Simulation summary

| Crystal | Space group | Case | Theory | Remark | Overall reaction energy per atom removed [eV] |
|---|---|---|---|---|---|
| Al₂O₃(s) | R-3c | etch reaction 1/2 Al2O3(s) + 3 CF3COOH(g) → Al(CF3COO)3(g) + 1.5 H2O(g) | HSE06-D3(BJ)//r²SCAN+rVV10 | only r2SCAN+rVV10 has a lab check's verdict | 1.08 |
| LaF₃(0001) surface | - | reaction La* + 3 F* + 3 SiH4(g) → La vacancy + LaH3(g) + 3 SiH3F(g) at a top La atom (originally bonded to 9 F), in-plane supercell area: 1.33 nm2 | HSE06-D3(BJ)//r²SCAN+rVV10 | r2SCAN+rVV10 missed its lab check on which materials etch | 10.00 |